First-principles data

Calculations on the neutral point defect V_{Y} in YPt₂ in #227 (24-atom cell, Y-rich growth conditions) with MACE-MPA-0 (machine-learned potential) yield a formation energy of 1.77 eV.
In experiments on PbSe (Fm-3m), the formation enthalpy is -102.9 kJ/mol (298 K). Calculations on rock-salt PbSe in Fm-3m with LDA yield a formation energy of -0.53 eV/atom.
Calculations on B₆P₄SbAs in #21 with LDA yield a hole mass (harmonic mean over directions) of 0.274 m_e.
With WC, we obtain for VMoS₄ in #187 a density of states within about 0.4 eV of the Fermi level of 0.348 states/eV per atom, a spin polarisation near the Fermi level of -12.59 % and a largest spin moment on one atom of 0.459 μB.
With PBEsol, we obtain for the (010) surface of La2FeO2S2 in C2/m (7.8 Å film) an electron affinity of 2.72 eV.
With PBE, we obtain for the (11-20) surface of ZnSiN2 in P3m1 (4.6 Å film) an electron affinity of 4.47 eV.
With PBEsol, we obtain for vanadium incorporated on the W sublattice (site 2 of 2) in ordered W₀.₇₅Mo₀.₂₅O₃ in #25 (substitution level 1/6) a lattice constant a of 5.278 Å, a lattice constant b of 10.54 Å, a lattice constant c of 3.974 Å, a mean distance from the doped site to its 5 nearest neighbours of 1.823 Å and a change in volume per atom of -0.584 %.
Calculations on N substituting for O (4-fold site) in Zn2SnGeO6 in R3 (1 in 24) with SevenNet-0 (machine-learned potential) yield a substitution energy of 4.10 eV.
Calculations on the (100) surface of PbGeSSe in Pmn21 (10.2 Å film) with HSE06 yield an electron affinity of 3.75 eV.
When Al0.5In0.5P (alloy, F-43m) is measured, the smallest direct gap is 2.61 eV (film, 6e+17 carriers per cm³, p-type cladding layer in laser structure, photoreflectance). With HSEsol, we obtain for InAlP2 in P3m1 a theoretical widest gap near the Fermi level of 2.119 eV and a theoretical gap between filled and empty levels of 2.119 eV.
With PBE+D3(BJ), we obtain for a sheet of SbScSe2Te in R3m (1 layer) (remark: doubtful) an ionization energy of 4.61 eV.
With HSE06@PBE, we obtain for a (100)-oriented surface of ordered Ge₀.₅Si₀.₅O₂ in #65 (9.2-Å-thick slab) an ionization energy of 9.20 eV.